Calculations on orthorhombic TiCaO$_{3}$ with r2SCAN (on a learned potential's structures, which DFT didn't relax again where its forces were small, with any size correction from that potential's own relaxations) (remark: here with no correction for the supercell's size) yield an O vacancy migration barrier along the lowest-energy path of 0.39 eV.
With r2SCAN+U (on a learned potential's structures, which DFT didn't relax again where its forces were small, with any size correction from that potential's own relaxations), we obtain for the aluminum molybdenum oxide Al$_{2}$MoO$_{6}$ (space group P4$_{2}$/mnm) an O vacancy migration barrier along the lowest-energy path of 1.33 eV.
Calculations on the barium magnesium oxide BaMgO$_{2}$ (space group P3$_{1}$21) with r2SCAN (on a learned potential's structures, which DFT didn't relax again where its forces were small, with any size correction from that potential's own relaxations) yield an O vacancy migration barrier along the lowest-energy path of 1.06 eV.
Calculations on the magnesium cobalt oxide Mg$_{2}$Co$_{3}$O$_{8}$ (space group C2/m) with r2SCAN (on a learned potential's structures, which DFT didn't relax again where its forces were small, with any size correction from that potential's own relaxations) (remark: here with no correction for the supercell's size) yield an O vacancy migration barrier along the lowest-energy path of 1.28 eV.
With r2SCAN+U (on a learned potential's structures, which DFT didn't relax again where its forces were small, with any size correction from that potential's own relaxations), we obtain for the lanthanum manganese iron oxide LaMn$_{3}$Fe$_{4}$O$_{12}$ (space group Im$\bar{3}$) an O vacancy migration barrier along the lowest-energy path of 0.79 eV.
With r2SCAN+U (on a learned potential's structures, which DFT didn't relax again where its forces were small, with any size correction from that potential's own relaxations), we obtain for V4O7 (space group P-1) (remark: here with no correction for the supercell's size) an O vacancy migration barrier along the lowest-energy path of 1.20 eV.
Calculations on orthorhombic GaLaO$_{3}$ with r2SCAN (on a learned potential's structures, which DFT didn't relax again where its forces were small, with any size correction from that potential's own relaxations) (remark: here with no correction for the supercell's size) yield an O vacancy migration barrier along the lowest-energy path of 0.31 eV.
With r2SCAN (on a learned potential's structures, which DFT didn't relax again where its forces were small, with any size correction from that potential's own relaxations), we obtain for Aurivillius-phase Ta$_{2}$Bi$_{2}$CaO$_{9}$ (space group Cmc2$_{1}$) (ion: O, by: vacancy, directions: 1) an O vacancy migration barrier along the lowest-energy path of 0.59 eV.
Calculations on In2MoO6 (space group P321) (ion: O, by: vacancy, directions: 1) with r2SCAN+U+rVV10 (on a learned potential's structures, which DFT didn't relax again where its forces were small, with any size correction from that potential's own relaxations) (remark: here with no correction for the supercell's size) yield an O vacancy migration barrier along the lowest-energy path of 1.33 eV.
With r2SCAN (on a learned potential's structures, which DFT didn't relax again where its forces were small, with any size correction from that potential's own relaxations), we obtain for the barium strontium oxide BaSrO$_{2}$ (space group I4$_{1}$/amd) (ion: O, by: vacancy, directions: 1) an O vacancy migration barrier along the lowest-energy path of 0.48 eV.
Calculations on the gallium molybdenum oxide Ga$_{2}$MoO$_{6}$ (space group P4$_{2}$/mnm) with r2SCAN+U+rVV10 (on a learned potential's structures, which DFT didn't relax again where its forces were small, with any size correction from that potential's own relaxations) yield an O vacancy migration barrier along the lowest-energy path of 1.08 eV.
Calculations on strontium cobalt tantalum oxide (Sr₄CoTaO₈) (space group #65) with r2SCAN (on a learned potential's structures, which DFT didn't relax again where its forces were small, with any size correction from that potential's own relaxations) yield an O vacancy migration barrier along the lowest-energy path of 1.52 eV.